DFT results

| Formula | Case | Method | Remark | Quadrupole coupling C_Q of ¹⁷O [MHz] |
|---|---|---|---|---|
| low-density amorphous InGaZnO4 (4.75 g/cm³) | O atom (bonded to 2 Ga and 1 Zn; 3.62 Å from the defect) at an O vacancy (charge +2; the missing O was bonded to 2 Ga and 1 Zn; nearest metals Ga at 2.5 Å, Ga at 2.9 Å, Zn at 3.0 Å, Ga at 3.6 Å and In at 3.8 Å) | LAK on r2SCAN geometries | such values missed their lab check; a learned potential made the glass | 4.39 |